{"formula": "hydroxylated (0001) surface of wurtzite ZnO with 5.6 bridging OH groups per nm²", "case": "In atom (in C5H13InNO; bonded to C and O, and to 2 O of the surface) of the adsorbed product of the step O-InMe(dmp)* + H2O → O-In(OH)(dmp)* + CH4 (earlier: InMe2(dmp) binds at O-H and loses Me as CH4; dmp = 3-dimethylaminopropyl), surface coverage 0.92 nm⁻²", "xc": "r²SCAN ΔSCF on r²SCAN+rVV10 geometries", "remark": "not checked against measurements; the slab has an unscreened polarization field; the product may have lower forms", "core-level In 3d5/2 binding-energy shift (relative to In bonded to 3 C and N in gaseous InMe2(dmp)) [eV]": -1.74, "initial-state part of the In 3d5/2 shift (relative to In bonded to 3 C and N in gaseous InMe2(dmp)) [eV]": -0.77, "final-state (screening) part of the In 3d5/2 shift (relative to In bonded to 3 C and N in gaseous InMe2(dmp)) [eV]": -0.97}
{"formula": "Si0.5Ge0.5(100)-p(2×2) (clean, asymmetric-dimer model)", "case": "In atom (in CH3In; bonded to C, and to Si and Ge of the surface) of reacted InMe3 (split into CH3In (on Ge and Si), CH3 (on Ge) and CH3 (on Si)), surface coverage 0.82 nm⁻²", "xc": "HSE06 ΔSCF on r²SCAN+rVV10 geometries", "remark": "not checked against measurements; one random arrangement of the alloy; other products may be lower", "core-level shift (CLS) of In 3d5/2 relative to indium coordinated by 3 C in a free trimethylindium molecule [eV]": -1.13}
{"formula": "hydroxylated bixbyite In2O3(111), with 3.4 bridging OH per nm²", "case": "In atom (in C2H6InO3; bonded to 2 C, and to 2 O of the surface) of the adsorbed product of the step O-InMe2* + O3 → O-InMe(CH2-OOOH)* (earlier: InMe3 binds at O-H and loses Me as CH4), coverage 0.56 per nm²", "xc": "PBEsol ΔSCF on r²SCAN+rVV10 geometries", "remark": "its lab check passed, but had no case like this; the product may have lower forms", "EB(In 3d5/2) − EB(substrate In 3d5/2) [eV]": 0.99}
{"formula": "bare W(110) slab", "case": "In atom (bonded to 4 W of the surface) of reacted InCl3 (split into In (on W) and 3 × Cl (on W)), surface coverage 0.88 nm⁻²", "xc": "PBEsol ΔSCF on r²SCAN+rVV10 geometries", "remark": "not checked against measurements; other products may be lower", "EB(In 3d5/2) + Φ(adsorbate-free surface) − EB(In 3d5/2 of In bonded to 3 Cl in gas-phase InCl3) [eV]": -4.97}
{"formula": "bare InAs(110)", "case": "surface In atom (bonded to 3 As, and to S of the adsorbate; 0.2 Å below the adsorbate-free surface's top heavy atom) beside the adsorbed product of the step H2S → SH* + H* (H2S dissociates at a bond to H), coverage 0.64 per nm²", "xc": "HSE06 ΔSCF on r²SCAN+rVV10 geometries", "remark": "its lab check passed, but had no case like this; the product may have lower forms", "EB(In 3d5/2) − EB(substrate In 3d5/2) [eV]": -0.05}
{"formula": "clean InP(110)", "case": "surface In atom (bonded to 3 P, and to O of the adsorbate; 0.4 Å below the adsorbate-free surface's top heavy atom) beside reacted H2O2 (split into O (on P) and H2O (on In)), surface coverage 0.68 nm⁻²", "xc": "PBEsol ΔSCF on r²SCAN+rVV10 geometries", "remark": "its lab check passed, but had no case like this; other products may be lower", "EB(In 3d5/2) − EB(substrate In 3d5/2) [eV]": -0.01}